Calculated properties

amorphous SiO2 with 4.1 OH per nm², surface O atom (bonded to Si, and to Si of the adsorbate; 0.4 Å below the adsorbate-free surface's top heavy atom) beside the adsorbed product of the step O-H* + SiHMe(OEt)2 → O-SiHMe(OEt)* + EtOH, coverage 0.69 per nm² | HSE06 ΔSCF on r²SCAN+rVV10 geometries (remark: its lab check passed, but had no case like this; one small patch, and a learned potential made the glass; the surface is metastable, as it has a lower form; the product may have lower forms) | O 1s core-level binding energy (CLBE, from the surface's pre-adsorption vacuum level, aligned to one measured peak) 537.89 eV | O 1s core-level shift with respect to the substrate line -0.28 eV